Computed values

Crystal; Space group; Case; Method; Remark; Result
Al4Ga2O9; P-3c1; neutral missing O atom (VO), at (0.03, 0.37, 0.92), Wyckoff 12g, in the O-rich regime; r2SCAN; -; defect formation enthalpy ΔHf 6.15 eV
Ru3Mo; P-6m2; dilute-limit Sc incorporation; r2SCAN; it replaces Ru; "solution enthalpy at the solid solubility limit 0.64 eV; solute relaxation volume 5.0 Å³ per solute atom"
CuAg3O2; R-3m; (11-20) surface plane, half a layer of Ag termination above AgCuO2, from the bulk band edges; r2SCAN; -; conduction band minimum below the vacuum level 3.98 eV
SnCuF6; P-1; (032) surface plane, 3 F termination above CuSn, from the bulk band edges; HSE06; -; conduction band minimum below the vacuum level 5.64 eV
FeNbGe; Amm2; neutral missing Ge atom (VGe), Wyckoff position 2a at (0, 0, 0.59), Ge-rich limit; r2SCAN; -; defect formation enthalpy ΔHf 2.02 eV
FeLa3O7; Cmcm; (101) surface plane, half a layer of O termination above O and O; r2SCAN; -; mean of the two principal surface stresses (tension positive) 0.4 N/m
Y2Si9B36C; Cm; (20-1) surface plane, half a layer of Y termination above Si, from the bulk band edges; HSE06; -; conduction band minimum below the vacuum level 3.30 eV
Tm3B5O12; Pmna; Zr-on-Tm substitution (ZrTm), 4e site (0.13, 0, 0); r2SCAN with HSE06 band edges; -; photoluminescence linewidth at 300 K for recombination of a valence-band hole with the defect in charge state 0 0.73 eV
3R-silver indium oxide; -; -; r2SCAN; -; "shortest Ag–O bond length 2.08 Å; shortest In–O bond length 2.18 Å"
gold(I) iodide; P42/ncm; (001) surface plane, I termination above 2 Au, from the bulk band edges; HSE06; -; conduction band minimum below the vacuum level 3.12 eV
barium magnesium carbonate; R-3; antisite Mg on the Ba sublattice (MgBa), at the chemical potential limit most favorable to the defect; r2SCAN with HSE06 band edges; further charges may be stable; ΔHf (EF = E_VBM + Eg/2) 2.05 eV
FeRuO4; P21/c; (10-1) surface, ending in 2 O over FeRu; r2SCAN; -; "m_loc of the uppermost Fe sites 3.55 μ_B; m_loc of the uppermost Ru sites 1.19 μ_B"
strontium gallate; P21/c; antisite Ga on the Sr sublattice (GaSr), 4e site (0.46, 0.74, 0.15); r2SCAN with HSE06 band edges; -; "zero-phonon line energy E_ZPL for capture of a hole by the defect with charge 0 3.55 eV; Franck–Condon relaxation energy on hole trapping by the 0 charge state 1.42 eV; average phonon energy for hole capture in charge state 0 49 meV; classical activation barrier to radiationless hole capture at a centre of charge 0 0.80 eV; emission maximum assuming radiative hole capture by a center of charge 0 2.13 eV; photoluminescence linewidth at 300 K for recombination of a valence-band hole with the defect in charge state 0 0.72 eV"
La3CrN5; I4/mcm; (100) surface, ending in La over 2 N, from the bulk band edges; r2SCAN; The ionisation energy lies outside the usual range, so it may be wrong; ionization potential (IP) 1.74 eV
MgSrP3O2N5; P21/c; missing O atom (VO), Wyckoff position 4e (0.28, 0.55, 0.45), at the chemical potential limit most favorable to the defect; r2SCAN with HSE06 band edges; further charges may be stable; ΔHf (EF = E_VBM + Eg/2) 1.35 eV
Sr0.486Ba0.514O2; I4/mmm; random alloy; r2SCAN; -; formation energy from the elements -2.08 eV per atom
CdBaS2; Pnma; (001) surface plane, S termination above Cd, from the bulk band edges; r2SCAN+rVV10; -; ionization potential (IP) 6.08 eV
Nb2Ir2GaSb; I-42d; Nb vacancy, in the growth that favours it most; r2SCAN with HSE06 band edges; -; ΔHf (EF = E_VBM + Eg/2) 3.24 eV
α-WLa2O6; -; native O interstitial (O_i); r2SCAN with HSE06 band edges; further charges may be stable; "ZPL (e⁻ capture at q = -1) 2.40 eV; relaxation energy E_rel (electron capture, initial charge -1) 1.39 eV; average vibrational quantum for electron capture by a centre of charge -1 67 meV; lower bound on the Huang–Rhys factor S for electron capture in charge state -1 20.7; classical CC-diagram barrier to nonradiative electron trapping by a defect of charge -1 0.18 eV; photoluminescence peak energy for radiative recombination of a conduction-band electron with the defect in charge state -1 1.01 eV"
CoLaCa; C2/m; -; r2SCAN+rVV10; -; calculated monolayer band gap 0.00 eV
cristobalite-like germanium diselenide; I-42d; (110) surface plane, half a layer of GeSe2 termination above GeSe2; r2SCAN+rVV10; -; "outward relaxation of surface Se atoms relative to the slab center -0.53 Å; outward relaxation of surface Ge atoms relative to the slab center -2.21 Å"
IrErSi; Pnma; (100) surface plane, half a layer of Er termination above Ir; r2SCAN; -; mean of the two principal surface stresses (tension positive) 2.5 N/m
AgSnO5P; C2/c; (110) surface plane, Ag termination above O and OP, from the bulk band edges; HSE06; -; conduction band minimum below the vacuum level 3.72 eV
magnesium thioaluminate; Pnma; N-on-S substitution (NS), 4c site (0.42, 0.25, 0.29), most favorable growth conditions for this defect; r2SCAN with HSE06 band edges; further charges may be stable; ΔHf (EF = E_VBM + Eg/2) 1.50 eV
Y3Co2Ge4; C2/m; (010) surface, ending in Y3Co2Ge4 over Y3Co2Ge4; r2SCAN; -; γ_surf 1.46 J/m^2
zinc-blende GaP; F-43m; N on P's site next to Te on P's site; r2SCAN; the host may rearrange around N_P–Te_P(-1); metastable trap level Et − Ev (0/1−) 1.54 eV
andalusite (Al2SiO5); -; missing Si atom (VSi); r2SCAN with HSE06 band edges; further charges may be stable; photoluminescence linewidth at 300 K for recombination of a valence-band hole with the defect in charge state -2 0.68 eV
Ag5YSr2S6; C2/m; F-on-S substitution (FS), Wyckoff 4i, x = 0.4, y = 0, z = 0.27, growth conditions giving the defect its lowest formation energy; r2SCAN with HSE06 band edges; -; ΔHf (EF = E_VBM + Eg/2) 1.42 eV
rutile tin dioxide; P42/mnm; B interstitial migration, triply positive; r2SCAN; -; "[0 0 1] migration barrier 0.98 eV; migration barrier ΔEm in all three dimensions (upper limit) 2.32 eV"
AgCu3F9; P21/m; (10-2) surface, ending in 2 F over 2 F and AgF; r2SCAN; -; mean of the two principal surface stresses (tension positive) 1.0 N/m
Ti3GeO8; C222; Sb on Ge's site; HSE06; further charges may be stable; "trap level Et − Ev (1+/0) 3.95 eV; trap depth Ec − Et (1+/0) 0.02 eV"
MoLa2O6; I41/acd; -; r2SCAN with HSE06 band edges; only lower bounds; "p-type doping limit above the VBM 1.16 eV; n-type doping limit below the CBM 0.17 eV"